First-principles data

Task: estimate the HSE06+D3(BJ) result for Sb4As2Te3Se [Cm] (remark: doubtful: it includes the strain energy of another functional's geometry).
Answer: alloy formation enthalpy from the C2/m parent compounds Sb2AsTe2 and Sb2AsSe2 8.564 meV atom⁻¹